Calculated properties

crystal & symmetry & system & functional & remark & result \\
\hline
SiMe3Cl adsorbed on GaN(10-10), with one OH on each top Ga and one H on each top N & - & coverage 1.01 per nm², intact & r2SCAN+rVV10 & at best metastable, as a reacted form is lower in r2SCAN+rVV10 & net Bader charge of the adsorbate 0.01 e; vacuum energy level shift on adsorption -0.54 eV \\
diamond (111) face with all other surface sites capped by H atoms & - & reaction H2O(g) → OH* + H* (dissociative adsorption) at two neighbouring top atoms (bare C and bare C), 0.88 nm² cell & RPBE//r2SCAN+rVV10 & r2SCAN+rVV10 missed its lab check on barriers; a spin crossing wasn't calculated; a structure isn't fully relaxed; its electronic state is in doubt & forward reaction barrier from the adsorbed state 0.39 eV; ΔETS with reactants at infinite separation as reference 0.31 eV \\
amorphous Pd80Si20 with one added B atom & - & relaxed from the largest voids, mean over sites & PBEsol on r2SCAN geometries & the same calculation in r2SCAN missed its lab check; a learned potential made the glass; single hops understate the barrier to diffusion & lowest hopping barrier (single jump) 0.62 eV \\
amorphous Al2O3 on amorphous SiO2 & - & O atom (bonded to 3 Al at 1.77 to 1.82 Å; 2.2 Å from the defect's centre; 2.8 Å into the amorphous Al2O3 from the interface) at an O vacancy (charge 0; 2.6 Å into the amorphous Al2O3 from the interface) in a stack & HSE06 ΔSCF & atoms' shifts narrowly missed their lab check; one small model of the interface & defect-induced shift in the O 1s binding energy of the same atom 0.02 eV \\
reaction Al(CH3)* → Al* + CH3* on Al/Cu-terminated θ-CuAl2(101) & - & - & harmonic transition-state theory on r2SCAN+rVV10//rev-vdW-DF2 & the same calculation in rev-vdW-DF2 missed its lab check on barriers & log10(k1/s⁻¹), forward step, T = 200 °C 2.2; log10(k1/s⁻¹), forward step, T = 300 °C 3.8; log10(k1/s⁻¹), forward step, T = 400 °C 5.0; common logarithm of the rate constant of the back reaction in s⁻¹ per site, at 300 °C and unit coverages 4.3 \\
hydroxylated monoclinic ZrO2 (001) slab, 7.5 bridging OH per nm², 5.6 OH per nm² replaced by F & - & reaction OH(surface) + HF(g) → F(surface) + H2O(g), 1.07 nm² cell & HSE06//r2SCAN+rVV10 & not checked against measurements & avg. reaction energy, zero to current coverage -0.45 eV; mean reaction energy between 3.7 nm⁻² and this coverage -0.38 eV \\
NbO(OH)2-NHNbO(OH)2 + H3PO4 reaction in water (Nb–N cleavage, cluster model of an oxidized Nb nitride surface) & - & 3 further explicit waters, etchant at 1 mol/L, a path on which the metal first binds the new group & LC-ωPBE-D3(BJ)/SMD//B3LYP-D4 & this method missed its lab check; includes the metal's uptake of water; the metal may hold too few waters; forms with a further bridge, which can be much lower, were left out & Gibbs free energy of the reactant complex relative to the separated reactants at 25 °C -84.6 kJ/mol; Gibbs free energy of the first transition state (Nb-O bond formation) relative to the separated reactants at 25 °C -68.0 kJ/mol; G(first intermediate) − G(separated reactants) at 25 °C (intermediate with the bond intact and a new non-water group on the metal) -78.4 kJ/mol; relative Gibbs energy of TS2 (hydrogen transfer, 25 °C, separated reactants as zero) -66.9 kJ/mol; ΔG of the second intermediate vs. separated reactants (bond intact, new ligand other than H2O on the metal, 25 °C) -118.9 kJ/mol; ΔG(TS3, Nb–N cleavage) vs. separated reactants at 25 °C -82.9 kJ/mol \\
gallium zinc oxide (amorphous, 2 Ga per 1 Zn) & - & Ga atom (with a share of the trapped electrons; neighbours O at 1.89, 1.95 and 1.98 Å; nearest metal Ga at 2.64 Å; 1.38 Å from the defect) at an O vacancy (charge 0; the missing O was bonded to 3 Ga; nearest metals Ga at 1.4 Å, Ga at 1.5 Å, Ga at 2.8 Å, Ga at 3.4 Å and Ga at 3.6 Å) & HSE06 ΔSCF on r2SCAN geometries & not checked against measurements; a learned potential made the glass; includes a lasting rearrangement of the glass & Ga 2p chemical shift in binding energy, referenced to the average of all Ga sites in the defect-free film -0.16 eV \\
cubic GaAs & - & N-Mg pair (N_As–Mg_Ga), charge -1 & r²SCAN & such values missed their lab check; one k-point can split like atoms by about 0.3 eV & initial-state EB(defective) − EB(pristine) for As 3d, averaged over 3 atoms 3.3 Å from the defect center -0.71 eV; initial-state EB(defective) − EB(pristine) for As 3d, averaged over 5 atoms 4.0 Å from the defect center -0.20 eV; initial-state EB(defective) − EB(pristine) for As 3d, averaged over 3 atoms 4.7 Å from the defect center -0.17 eV \\
TiC & Fm-3m & interstitial Cd atom & RPBE on r2SCAN geometries & not checked against measurements; it pushes an atom of C off its site & E_sol(Cd) vs. bulk Cd 8.11 eV \\
otherwise H-covered Si(110) & - & band of the Ge-H stretch of GeH bonded to three Si (one mode per cell) at the reacting site before the step Cl* + H* → HCl(g) (at two top atoms that face each other across a trough (Ge-Cl and Ge-H)), 1.3 nm² cell & GGA-PBEsol & not checked against measurements; rough, from few k-points & total in-plane IR intensity per cell (both components added) 67 km/mol \\
β-Si3N4(0001) covered with NH2 (6.0 nm⁻²) and NH (6.0 nm⁻²) & - & loss peak (mostly the antisymmetric N-H stretch of weakly hydrogen-bonded NH2 bonded to Si) in the infrared difference spectrum (after less before, reacting groups only, field normal to the surface, 20 cm-1 line width) of the step Ru(dmbd)(CO)3 → Ru(dmbd)(CO)2* + CO (dmbd = 2,3-dimethylbutadiene), 1.5 nm² cell & r2SCAN+rVV10 & such values missed their lab check in r2SCAN+rVV10; the product may have lower forms & band position (harmonic approximation) 3600 cm-1 \\